First-principles data

compound & case & method & remark & E − E(AbbA BccB) [meV per unit cell] & vertical distance between the nearest atomic planes of adjacent layers [Å] \\
\hline
a bilayer of GaSe-type GaInTe2 (Te-Ga-In-Te from the bottom) on GaSe-type GaInTe2 (Te-In-Ga-Te from the bottom) midway between AbbA BccB and AbbA CaaC stacking & sites lettered from the bottom, anions in capitals & rev-vdW-DF2 & not checked against measurements; sensitive to the choice of valence shells & 23.67 & 3.491 \\
a bilayer of GaSe-type GaInS2 (S-In-Ga-S from the bottom) on GaSe-type GaInS2 (S-Ga-In-S from the bottom) midway between AbbA BccB and AbbA CaaC stacking & sites lettered from the bottom, anions in capitals & optB86b-vdW & not checked against measurements & 15.08 & 3.118 \\
bilayer of GaSe-type Ga2SSe (S-Ga-Ga-Se from the bottom) in AbbA AbbA stacking & stacking notation starts at the bottom, capitals mark anions & optB86b-vdW & not checked against measurements; sensitive to the choice of valence shells & 68.63 & 3.790 \\